Simulation summary

K$_2$AgCoF$_6$ (Fm-3m, cubic)
functional: DFT-HSE06
calculated minimum direct energy gap: 4.03 eV

Mn$_2$O$_3$(OH) (P2$_1$/m, monoclinic)
functional: r2SCAN+U
bulk elastic modulus: 142 GPa

Y$_2$VO$_5$ (C2/c, monoclinic)
functional: r2SCAN+U
cell volume per atom: 14.0 A^3/atom

Zr$_2$CrAg$_3$ (Cm, monoclinic)
functional: DFT-PBE
maximum on-site magnetic moment: 3.61 μ_B
J$_s$: 0.00 T
absolute spin polarisation at the Fermi level: 0.0 %
energy gain of the FM state over the most stable alternative spin configuration: -386 meV per magnetic atom

La2CrN3 (Immm)
functional: DFT-r2SCAN
formation enthalpy: -1.26 eV atom⁻¹

Ca$_2$PdN$_2$ (Immm, orthorhombic)
functional: HSEsol
calculated bandgap energy: 1.73 eV

Ni3BiSbSe2 (R-3m)
functional: DFT-r2SCAN
cell volume per atom: 18.7 A^3/atom

Al$_{17}$Mo$_4$S$_{32}$ (P-4m2, tetragonal)
functional: DFT-r2SCAN
remark: the magnetic order is undecided
maximum on-site magnetic moment: 0.18 μ_B
J$_s$: 0.01 T

Na$_2$BiAsO$_6$ (R-3, rhombohedral)
functional: DFT-r2SCAN
density: 6.27 g/cm³
decomposition energy (negative if stable): 187 meV per atom
cohesive energy per atom: 3.76 eV atom⁻¹

Ti$_2$OTe$_2$ (I4/mmm, tetragonal)
functional: DFT-r2SCAN
cell volume per atom: 23.5 A^3/atom

CuScSe$_2$ (P3m1, trigonal)
functional: DFT-r2SCAN
formation enthalpy: -1.28 eV atom⁻¹

CsCoF4 (P4/mmm)
functional: r2SCAN+U
calculated minimum direct energy gap: 2.77 eV